| Compound | Space group | Case | Method | Remark | Result |
|---|---|---|---|---|---|
| single Mo adatom on the Cu_0.75Cr_0.25 top layer of Cu(100) | - | - | transition-state theory on PBEsol | not checked against measurements; the search for paths was incomplete; a lower route may have been missed; a saddle lies slightly off the traced path; functionals disagree on its spin; the added element's arrangement is assumed | rate constant k_hop(25 °C) per path, easiest direction 7.5e-14 s⁻¹; rate constant k_hop(100 °C) per path, easiest direction 1.3e-08 s⁻¹; rate constant k_hop(250 °C) per path, easiest direction 0.013 s⁻¹; rate constant k_hop(400 °C) per path, easiest direction 26 s⁻¹ |
| initially bare tetragonal SrTiO3(001), SrO-ended, after replacing 2.5 O per nm² by 2 Cl each | - | 1.21 nm² cell | r2SCAN+rVV10 | a rebuilt layer, which a real surface needn't reach; from a provisional projection | avg. ICOHP (Sr–O back bonds, intact), before modification, surface Sr binding 2 added Cl -0.61 eV; average Sr-O back-bond ICOHP after surface modification (unbroken bonds, surface Sr with 2 added Cl) -0.61 eV |
| bulk AlAs (F-43m) in which 1.56% of the aluminum sites are occupied by germanium (impurity density 3.4×10²⁰ cm⁻³) | - | periodic array of neutral dopants, at the undoped r2SCAN lattice, no spin-orbit coupling | LAK on r2SCAN geometries | not checked against measurements | magnetic moment per dopant atom 0.96 μB; spin magnetic moment at the Ge site 0.17 μB; magnetic moment on the ligands of Ge 0.25 μB |
| ZnSe | - | Li-Li pair (Li_Zn–Li_Zn), charge 0, Cs symmetry, local vibrational mode: the highest of 4 | r2SCAN | - | Δω (⁷Li → ⁶Li), harmonic, at both of the defect's Li 38.2 1/cm |
| reaction AlH3(N(CH3)3)* → AlH2(N(CH3)3)* + H* on Al-terminated γ-TiAl(110) precovered with 8.8 CH3 per nm² | - | 1.37 nm² cell | r2SCAN+rVV10//rev-vdW-DF2 | the same calculation in rev-vdW-DF2 missed its lab check on clean surfaces' barriers; the surface itself rearranges; counts from the reactant's rearranged layer; the search may have missed a lower arrangement of the layer; may include a further rebuilding of the surface; the layer is metastable; the slab's lower magnetic state isn't used | TS energy vs. gas-phase reactant -0.91 eV; difference in gas-referenced transition-state energy between the covered and clean surfaces (covered − clean) 1.03 eV |
| bare AlN(10-10) | - | surface N atom (bonded to 4 Al; 0.1 Å below the adsorbate-free surface's top heavy atom) beside reacted TaCl5 (split into Cl4Ta (on Al and N) and Cl (on Al)), coverage 1.08 per nm² | HSE06 ΔSCF on r2SCAN+rVV10 geometries | its lab check passed, but had no case like this; other products may be lower | BE(N 1s) relative to E_vac of the surface prior to adsorption (single-line experimental calibration) 400.99 eV; N 1s chemical shift referenced to the substrate's own N 1s line -0.13 eV |
| an extra He atom in amorphous Ta36Si14N50 | - | mean over cells | r2SCAN | not checked against measurements; a cell of the glass isn't fully settled; the settled glass's own saddles weren't calculated, which makes the barrier unsure; a learned potential made the glass | zero-point correction to the activation energy of permeation (from He gas) 0.10 eV |
| polar orthorhombic (Pca21) Hf0.5Zr0.5O2 with Ti on 12.5% of the cation sites | - | clamped to the polar phase's (111) plane at 0% biaxial strain, in its own lowest orientation, one quasi-random Hf14Zr14Ti4O64 cell | LDA | not checked against measurements | energy relative to the polar orthorhombic Pca2_1 film 0.0 meV per formula unit |
| acetic acid adsorbed on amorphous Ta2O5 with 4.7 OH per nm² | - | coverage 0.79 per nm², intact | r2SCAN+rVV10 | one small patch, and a learned potential made the glass; the surface is metastable, as it has a lower form; at best metastable, as a reacted form is lower in r2SCAN+rVV10 | total Bader charge summed over the adsorbate atoms, net of nuclear charge 0.04 e; vacuum energy level shift on adsorption -0.17 eV |
| CH3CH(CH2)CH3 on Al-terminated Al3Ta(110) with 17.2 preadsorbed Al atoms per nm² | - | 1.4 nm² cell | optB88-vdW//rev-vdW-DF2 | the same calculation in rev-vdW-DF2 missed its lab check on clean surfaces; the surface itself rearranges | reaction energy of formation from gaseous CH4 and gaseous H2 2.19 eV; change in E_ads with respect to the pristine surface (positive = less strongly bound) 0.20 eV |
| amorphous indium gallium zinc oxide with an atomic ratio of In:Ga:Zn = 3:1:2 | - | O atom (bonded to 3 In and 1 Ga; 3.95 Å from the defect) at an O vacancy with one H 4.0 Å away (charge -1; as H on metal; the missing O was bonded to 2 In and 2 Zn; the metals nearest to the vacant site are In at 1.3 Å, In at 1.7 Å, In at 2.8 Å, Zn at 3.8 Å and Ga at 3.8 Å) | r2SCAN | such values missed their lab check; a learned potential made the glass; metals trap two of the electrons, and in HSE06 such forms are almost never as stable as charge +1 | oxygen-17 quadrupolar coupling C_Q -2.02 MHz; EFG asymmetry parameter η 0.84 |
| amorphous ternary oxide containing gallium and zinc in a mole ratio of 2 to 1 | - | O atom (bonded to 2 Ga and 1 Zn; 2.20 Å from the defect) at an O vacancy (charge +2; the missing O was bonded to 2 Ga and 1 Zn; nearest metals Ga at 1.9 Å, Ga at 2.1 Å, Zn at 2.5 Å, Ga at 3.4 Å and Ga at 3.5 Å) | r2SCAN | not checked against measurements; a learned potential made the glass; without the cell's charged background, about 0.2 eV higher per unit of positive charge; with the core hole its sign may differ | O 1s XPS binding energy shift (initial-state approximation) referenced to the mean of all O sites in the defect-free film 0.14 eV; O 1s BE shift (initial state only, same atom, defective minus pristine) 0.74 eV |
| 4H-SiC | - | defect pair of a F-on-C substitution and a vanadium-on-Si substitution, 4H polytype, charge +1, spin 3/2, on the hexagonal site of C and the quasi-cubic site of Si, about C1 symmetry, nucleus: Si with 4 C at 1.87 to 1.89 Å, 5.31 Å from the atom with the most spin | HSE06 | this charge is never the stable one; a state with opposed spins is lower; the ground state is unsure | integrated spin magnetization in the atom's Voronoi volume 0.025 electrons; atomic s spin population ρs (PAW sphere) 0.005 electrons; PAW-sphere p spin population of the atom 0.008 electrons; d-orbital spin population in the atom's PAW sphere 0.005 electrons |
| Si2CN4 | Aea2 | K on Si's site | DD-RSH-CAM | - | closest potassium–carbon distance, charge state -1 2.62 Å; K displacement from the ideal lattice site, charge state -1 1.67 Å; closest potassium–nitrogen distance, charge state -2 2.52 Å; K displacement from the ideal lattice site, charge state -2 1.54 Å; closest potassium–nitrogen distance, charge state -3 2.49 Å; K displacement from the ideal lattice site, charge state -3 1.27 Å |
| wurtzite AlN(0001) capacitor with short-circuited Pt(111) electrodes | - | 8 cation planes thick, fcc Pt strained to fit the film, abrupt single-domain model, with 1/3 N removed for each outermost cation at its top interface, polarized toward the top interface | r2SCAN+rVV10 | not checked against measurements; an electrode reconstructed | through-thickness electric field in the film (positive along P, negative against it) -11.4 MV/cm |
| borophosphosilicate glass with a 3:2:14 molar ratio of boron to phosphorus to silicon (model composition Si28B6P4O75) | - | reaction P-O + HCl → P-Cl + H-O of one molecule with one P-O bond, lowest found in a search over such bonds | r2SCAN on r2SCAN+rVV10 geometries | the same calculation in r2SCAN+rVV10 missed its lab check on reaction energies; the glass is a bond-switching model | ΔEr with respect to the isolated gas molecule and the empty glass host (exothermic if < 0) 0.09 eV |
| single Co adatom on the Al_0.75Ge_0.25 top layer of Al(111) | - | - | r2SCAN+rVV10 | functionals disagree on its spin; the added element's arrangement is assumed | nearest-neighbour distance to Al at the saddle point for the most facile hop 2.32 Å; hTS of the easiest hop (zero at the clean surface's outermost atom) 1.54 Å; unsigned Hirshfeld spin moment of the adatom in the transition state for the easiest hop 1.75 μB |
| tetragonal HfO2 | - | Cr at an interstitial site | r2SCAN | this charge state isn't settled | closest chromium–oxygen distance, charge state -2 2.02 Å |
| amorphous In-Ga-Zn oxide (In:Ga:Zn = 2:1:2) | - | Zn atom (bonded to 5 O; 3.67 Å from the defect) at an O vacancy (charge +2; the missing O was bonded to 2 In, 1 Ga and 1 Zn; nearest metals Zn at 2.0 Å, Ga at 2.5 Å, In at 2.6 Å, In at 2.7 Å and Ga at 2.8 Å) | LAK on r2SCAN geometries | such values missed their lab check; a learned potential made the glass | ⁶⁷Zn NMR quadrupolar coupling parameter C_Q 22.3 MHz |
| reaction AlH(CH3)2* → Al(CH3)2* + H* on Al-terminated θ-CuAl2(001) precovered with 2.2 dmap per nm² | - | 1.83 nm² cell, dmap: 1-dimethylamino-2-propoxide | harmonic transition-state theory on RPBE//rev-vdW-DF2 | the surface itself rearranges | log10 of the reverse rate constant in s⁻¹ at 300 °C, per site at unit coverages 13.1; log10 of the reactive sticking coefficient at 300 °C, neglecting site blocking by the layer -7.2 |
| aqueous [Y(C2H4O7P2)(H2O)4]⁻ | - | capped trigonal prismatic, singlet, ligand bound by 3 phosphoryl O, protonated at alcohol O; ligand, in any protonation state: 1-hydroxyethane-1,1-diphosphonate | B3LYP-D4/C-PCM with no outer waters | - | minimum Y–O(phosphoryl) bond distance 2.226 Å; longest Y–O(phosphoryl) bond length 2.337 Å; shortest Y–O(aqua) bond length 2.388 Å; longest Y–OH2 bond length 2.419 Å |
| bixbyite Y2O3 | - | Bi-on-Y substitution, on the Y site with 6 O neighbours at a mean 2.28 Å, net spin 0 μB at charge 0 and 1 μB at charge -1 | r2SCAN | one charge is never the lowest (negative U); such barriers missed their lab check, and real ones can be far lower | height of the crossing point above the initial-state minimum in the configuration coordinate diagram, electron capture at q = 0 0.05 eV; activation barrier for capture of an electron at charge 0, Marcus model 0.05 eV |
| dangling-bond center As2O≡In• near the interface between Al2O3 and an In-terminated InAs(001) substrate | - | 0.5 Å into the InAs from interface 2, the lower cation-terminated (001) face of InAs against Al2O3 | HSE06 | one site in one model; one charge is only metastable; a nearby site is lower; a lower state of another sort isn't counted; this method failed its lab check on Si and SiC | trap energy ET − Ev in InAs band-edge reference, vertical transition 0 → +1 0.57 eV; lattice relaxation energy following the vertical 0 → +1 transition 0.50 eV; total mass-weighted displacement, +1/0 7.5 amu^½ Å |
| Si3H8* → SiH3SiH2* + SiH3* on Si-terminated NbSi2(10-12) with 7.8 CH3 nm⁻² preadsorbed | - | 1.53 nm² cell | harmonic transition-state theory on rev-vdW-DF2 | this method missed its lab check on clean surfaces' barriers; the surface itself rearranges; the layer rearranges into a higher form than its reference, and a lower one may exist; the saddle has no imaginary mode on a rigid slab; may include a further rebuilding of the surface; further bonds break past the saddle | log10 of the reverse rate constant in s⁻¹ at 300 °C, per site at unit coverages -1.1 |